Sc₅IrZn₄(1 1 0) surface in P4/mmm, 9.3 Å thick film | hybrid DFT (HSE06) | density of states within about 0.2 eV of the Fermi level 0.659 states/eV per atom